Calculated properties

| Formula | Space group | Case | Method | Remark | Result |
|---|---|---|---|---|---|
| NiAs-type IrSb(11-20) slab | - | 12.0 Å thick film | optPBE-vdW | - | mean density of states in a window of roughly ±0.2 eV centred on E_F 0.432 states/eV per atom |
| PdSc3O | - | thin (100)-oriented layer, ≈9-Å-thick layer, indices in the ordered crystal's lattice basis | HSEsol+SOC | - | mean density of states in a window of roughly ±0.2 eV centred on E_F 0.548 states/eV per atom |
| HfB12 | Fm-3m | (001) surface, 7.3 Å film | DFT (LDA) | - | mean density of states in a window of roughly ±0.2 eV centred on E_F 0.207 states/eV per atom |
| AlGa2Ni3(10-10) slab | No. 164 | 10.5 Å thick film | DFT-r2SCAN | - | mean density of states in a window of roughly ±0.2 eV centred on E_F 0.490 states/eV per atom |
| Zn5Cu4(110) slab | No. 139 | 11.2 Å thick film | r2SCAN+D4 | doubtful | mean density of states in a window of roughly ±0.2 eV centred on E_F 0.240 states/eV per atom |
| InSn3 | P63/mmc | - | DFT-r2SCAN | - | mean density of states in a window of roughly ±0.2 eV centred on E_F 0.508 states/eV per atom |
| CoNbSi | No. 129 | - | DFT-PBEsol | - | mean density of states in a window of roughly ±0.2 eV centred on E_F 0.461 states/eV per atom |
| Ga4CoRh3(110) slab | No. 123 | 10.5 Å thick film | DFT-PBEsol | - | mean density of states in a window of roughly ±0.2 eV centred on E_F 0.422 states/eV per atom; largest local magnetic moment (spin contribution) 0.000 μ_B; spin polarisation near the Fermi level -9.30 % |
| Y4TaN5 | I4 | (110) surface, 21.1 Å film | DFT-PBEsol | - | mean density of states in a window of roughly ±0.2 eV centred on E_F 0.311 states/eV per atom |
| Au2CuZn4 | R-3m | (0001) surface, 13.6 Å film | BLYP | - | mean density of states in a window of roughly ±0.2 eV centred on E_F 0.282 states/eV per atom |
| CuHf2Ge2(010) slab | No. 12 | 3.8 Å thick film | DFT-HSE06 | - | mean density of states in a window of roughly ±0.2 eV centred on E_F 0.467 states/eV per atom |
| MoV3 | No. 63 | - | r2SCAN+SOC | - | mean density of states in a window of roughly ±0.2 eV centred on E_F 1.294 states/eV per atom |